First-principles data

compound; case; functional; theoretical gap of the thin slab with its surface states (before the step) [eV]; theoretical gap of the thin slab with its surface states (at the transition state) [eV]; theoretical gap of the thin slab with its surface states (after the step, with any gaseous product gone) [eV]
α-cristobalite SiO₂(101) surface with 4.9 single silanol groups/nm²; reaction O-H* + B(NMe2)3 → O-B(NMe2)2* + HNMe2 (first ligand exchange), slab area 1.63 nm² per cell; r2SCAN+rVV10; 6.71; 4.15; 3.76